## gas-phase DEA reaction C₄H₂ + e⁻ → CHCCC⁻ + H, parent molecule: butadiyne
ωB97M-V//ωB97X-D3(BJ) results
remark: not checked against measurements
minimum energy thermochemically required for the reaction at 0 K: 2.07 eV

## the gas-phase dissociative ionization e⁻ + SnMe2Br2 → SnMe2Br + Br⁺ + 2 e⁻
ωB97M-V//ωB97X-D3(BJ) results
remark: not checked against measurements
minimum energy thermochemically required for the reaction at 0 K: 15.12 eV

## MoF⁺ formation from gas-phase MoHF (e⁻ + MoHF → MoF⁺ + H + 2e⁻)
B2GP-PLYP-D3(BJ)//ωB97X-D3(BJ) results
remark: not checked against measurements
minimum energy thermochemically required for the reaction at 0 K: 10.43 eV

## gas-phase dissociative ionization e⁻ + Ga(allyl)2 → Ga(allyl)⁺ + allyl + 2 e⁻
CCSD(T)//ωB97X-D3(BJ) results
remark: not checked against measurements
minimum energy thermochemically required for the reaction at 0 K: 7.99 eV

## gas-phase dissociative ionization e⁻ + ZrF4(NCMe) → ZrF4⁺ + MeCN + 2 e⁻, NCMe: acetonitrile
PBE0-D3(BJ)//ωB97X-D3(BJ) results
remark: not checked against measurements
minimum energy thermochemically required for the reaction at 0 K: 14.37 eV

## gas-phase dissociative electron attachment e⁻ + Y(vinyl)Cl2 → Y(vinyl)Cl⁻ (rearranged) + Cl
ωB97M-V//ωB97X-D3(BJ) results
remark: not checked against measurements
minimum energy thermochemically required for the reaction at 0 K: 4.44 eV

## gas-phase dissociative electron attachment e⁻ + nHexNH2 → CH3CH2CH2CH2CH2CH2NH + H⁻, parent molecule: hexylamine
PBE0-D3(BJ)//ωB97X-D3(BJ) results
remark: not checked against measurements
minimum energy thermochemically required for the reaction at 0 K: 3.48 eV

## gas-phase EI fragmentation pathway CFCl₂I + e⁻ → CFClI + Cl⁺ + 2e⁻
CCSD(T)//ωB97X-D3(BJ) results
minimum energy thermochemically required for the reaction at 0 K: 16.04 eV

## gas-phase dissociative electron attachment e⁻ + C6H5I → C6H4I (SMILES Ic1[c]cccc1) + H⁻, parent molecule: iodobenzene
B2GP-PLYP-D3(BJ)//ωB97X-D3(BJ) results
remark: not checked against measurements
minimum energy thermochemically required for the reaction at 0 K: 4.29 eV

## gas-phase dissociative ionization e⁻ + InMe(NHtBu) → In(NHtBu) + CH3⁺ + 2 e⁻
B2GP-PLYP-D3(BJ)//ωB97X-D3(BJ) results
remark: not checked against measurements
minimum energy thermochemically required for the reaction at 0 K: 10.45 eV

## dissociative ionization of gaseous BH(NH₂) to BH⁺ + NH₂ + 2e⁻ by electron impact
B2GP-PLYP-D3(BJ)//ωB97X-D3(BJ) results
remark: not checked against measurements
minimum energy thermochemically required for the reaction at 0 K: 14.64 eV

## gas-phase dissociative ionization e⁻ + SiMe3(O2CH) → SiMe3 + O2CH⁺ (rearranged) + 2 e⁻
r2SCAN-D4//ωB97X-D3(BJ) results
remark: not checked against measurements
minimum energy thermochemically required for the reaction at 0 K: 12.75 eV

## gas-phase dissociative ionization e⁻ + SnMe3(CH2Ph) → SnMe2(CH2Ph)⁺ + CH3 + 2 e⁻
B2GP-PLYP-D3(BJ)//ωB97X-D3(BJ) results
remark: not checked against measurements
minimum energy thermochemically required for the reaction at 0 K: 8.88 eV

## gas-phase DEA reaction Te(CF₃)Cl + e⁻ → Te(CF₃)⁻ + Cl
PBE0-D3(BJ)//ωB97X-D3(BJ) results
remark: not checked against measurements
minimum energy thermochemically required for the reaction at 0 K: 0.04 eV

## gas-phase dissociative electron attachment e⁻ + SiH2F(NsBu2) → SiHF(NsBu2)⁻ + H
ωB97M-V//ωB97X-D3(BJ) results
remark: not checked against measurements
minimum energy thermochemically required for the reaction at 0 K: 2.51 eV

## electron-impact ion-pair formation from gas-phase PO(OH)₂ giving P(OH)₂⁺ and O⁻
ωB97M-V//ωB97X-D3(BJ) results
remark: not checked against measurements
minimum energy thermochemically required for the reaction at 0 K: 10.86 eV

## the gas-phase ion-pair formation e⁻ + Co(OAc) → Co⁺ + OAc⁻ + e⁻
ωB97M-V//ωB97X-D3(BJ) results
remark: not checked against measurements
minimum energy thermochemically required for the reaction at 0 K: 8.12 eV

## gas-phase dissociative electron attachment e⁻ + 4-NCC6H4NH2 → C6H6N (SMILES Nc1cc[c]cc1) + CN⁻, parent molecule: 4-aminobenzonitrile
ωB97M-V//ωB97X-D3(BJ) results
remark: not checked against measurements
minimum energy thermochemically required for the reaction at 0 K: 2.01 eV

## gas-phase dissociative electron attachment e⁻ + Rh(MeCp)(CO)2 → Rh(CO)2 + MeCp⁻
ωB97M-V//ωB97X-D3(BJ) results
remark: not checked against measurements
minimum energy thermochemically required for the reaction at 0 K: 2.09 eV

## the gas-phase dissociative electron attachment e⁻ + RhCp(NCMe) → Rh(NCMe) + Cp⁻, NCMe: acetonitrile
B2GP-PLYP-D3(BJ)//ωB97X-D3(BJ) results
remark: not checked against measurements
minimum energy thermochemically required for the reaction at 0 K: 1.35 eV

## the gas-phase dissociative electron attachment e⁻ + C2F3I → CFICF⁻ + F, parent molecule: trifluoroiodoethylene
PBE0-D3(BJ)//ωB97X-D3(BJ) results
remark: not checked against measurements
minimum energy thermochemically required for the reaction at 0 K: 2.79 eV

## EI fragmentation Mo(C₆H₆)(CO)₂ + e⁻ → [CO]⁺ + Mo(C₆H₆)(CO) + 2e⁻ (gas phase)
B2GP-PLYP-D3(BJ)//ωB97X-D3(BJ) results
remark: not checked against measurements
minimum energy thermochemically required for the reaction at 0 K: 16.21 eV

## gas-phase dissociative ionization e⁻ + SiH3(NEtMe) → SiH2(NEtMe) + H⁺ + 2 e⁻
CCSD(T)//ωB97X-D3(BJ) results
remark: not checked against measurements
minimum energy thermochemically required for the reaction at 0 K: 17.39 eV

## the gas-phase dissociative electron attachment e⁻ + W(O)Me2 → W(O)Me + CH3⁻
r2SCAN-D4//ωB97X-D3(BJ) results
remark: not checked against measurements; a ground state's spin is unsure
minimum energy thermochemically required for the reaction at 0 K: 3.28 eV

## the gas-phase dissociative ionization e⁻ + HOF → OH + F⁺ + 2 e⁻
PBE0-D3(BJ)//ωB97X-D3(BJ) results
remark: not checked against measurements
minimum energy thermochemically required for the reaction at 0 K: 19.37 eV

## EI fragmentation MnI(CO)₂ + e⁻ → [CO]⁺ + MnI(CO) + 2e⁻ (gas phase)
r2SCAN-D4//ωB97X-D3(BJ) results
remark: not checked against measurements
minimum energy thermochemically required for the reaction at 0 K: 14.74 eV

## gas-phase dissociative ionization e⁻ + ZrF2(NMe2)2 → ZrF(NMe2)2⁺ + F + 2 e⁻
ωB97M-V//ωB97X-D3(BJ) results
remark: not checked against measurements
minimum energy thermochemically required for the reaction at 0 K: 12.57 eV

## the gas-phase dissociative ionization e⁻ + CpH → C5H5⁺ (SMILES [C]1=CCC=C1) + H + 2 e⁻, parent molecule: cyclopentadiene
PBE0-D3(BJ)//ωB97X-D3(BJ) results
minimum energy thermochemically required for the reaction at 0 K: 12.98 eV

## gas-phase DEA reaction RuH₂Cl₂ + e⁻ → RuHCl₂⁻ + H
B2GP-PLYP-D3(BJ)//ωB97X-D3(BJ) results
remark: not checked against measurements
minimum energy thermochemically required for the reaction at 0 K: -0.10 eV

## gas-phase dissociative ionization e⁻ + MoO(OMe) → Mo(OMe) + O⁺ + 2 e⁻
CCSD(T)//ωB97X-D3(BJ) results
remark: not checked against measurements; a large triples correction
minimum energy thermochemically required for the reaction at 0 K: 20.40 eV

## gas-phase dissociative electron attachment e⁻ + Ta(NtBu)(NEt2) → Ta(NEt2)⁻ + NtBu
r2SCAN-D4//ωB97X-D3(BJ) results
remark: not checked against measurements
minimum energy thermochemically required for the reaction at 0 K: 5.58 eV

## the gas-phase dissociative ionization e⁻ + Hf(OMe)4(PH3) → Hf(OMe)4⁺ + PH3 + 2 e⁻
ωB97M-V//ωB97X-D3(BJ) results
remark: not checked against measurements
minimum energy thermochemically required for the reaction at 0 K: 9.21 eV